DFT results

| Formula | Symmetry | measured | Theory | Remark | Result |
|---|---|---|---|---|---|
| B1 KI | - | zone-centre LO phonon 141 cm⁻¹ (at 77 or 295 K) | revPBE | - | highest phonon at Γ with LO-TO splitting 118 cm⁻¹; LO phonon at Γ 118 cm⁻¹ |
| Al2MgO4 spinel | Fd-3m | - | r²SCAN | - | highest phonon at Γ with LO-TO splitting 857 cm⁻¹ |
| AlTa4C3 MAX phase | - | - | rVV10 | the same as without the splitting, since it is a metal in rVV10 | highest phonon at Γ with LO-TO splitting 651 cm⁻¹ |
| WAg2O4 | Pnn2 | - | HSE06 | - | highest phonon at Γ with LO-TO splitting 927 cm⁻¹ |
| rock-salt MnO | Fm-3m | zone-centre LO phonon 552 cm⁻¹ (infrared reflectivity oscillator fit) | PBEsol+U, on the crystal relaxed again in that, with a U of 3.9 eV on Mn | - | highest phonon at Γ with LO-TO splitting 513 cm⁻¹; LO phonon at Γ 513 cm⁻¹ |
| Fe12SrO19 | P63/mmc | - | RPBE | - | highest phonon at Γ with LO-TO splitting 599 cm⁻¹ |
| LiNiPO4 | Pnma | - | RPBE | - | highest phonon at Γ with LO-TO splitting 1090 cm⁻¹ |
| Ag2MoO4 | Fd-3m | - | PBE+D3 | D3 may have made this false | highest phonon at Γ with LO-TO splitting 839 cm⁻¹ |
| EuKGeS4 | P21 | - | r²SCAN+D3 | the same as without the splitting, since it is a metal in r²SCAN+D3 | highest phonon at Γ with LO-TO splitting 409 cm⁻¹ |
| brucite MgO2H2 | - | - | RPBE | it relaxed far from the starting structure | highest phonon at Γ with LO-TO splitting 3794 cm⁻¹ |
| YLiF4 | I41/a | - | r²SCAN, harmonic | - | highest phonon at Γ with LO-TO splitting 587 cm⁻¹ |
| fluorite-type SrF2 | - | zone-centre LO phonon 366 cm⁻¹ (fluorite) | PBE+D3 | - | highest phonon at Γ with LO-TO splitting 375 cm⁻¹; LO phonon at Γ 375 cm⁻¹ |